Simulation summary

Crystal & Symmetry & System & Theory & Remark & Result \\
\hline
HfSTe & P$\bar{3}$m1, #164 & - & r²SCAN & doubtful & density of states within about 0.4 eV of the Fermi level 0.234 states/eV per atom \\
Ba$_{8}$Te$_{2}$SeSI$_{4}$ & Immm, #71 & - & PBEsol & - & density of states within about 0.4 eV of the Fermi level 0.380 states/eV per atom; energy of mixing from Ba4TeSI2 and Ba4TeSeI2 in the Cmmm structure 0.470 meV/atom \\
ZnCu$_{4}$Zr & F$\bar{4}$3m, #216 & neutral zinc vacancy (V$_\text{Zn}$), 24-atom cell & r2SCAN-L & - & density of states within about 0.4 eV of the Fermi level 0.483 states/eV per atom \\
Ti4SiC2Sb & P-6m2 & neutral Sb vacancy, 32-atom cell & MS-B86bl & - & density of states within about 0.4 eV of the Fermi level 0.505 states/eV per atom \\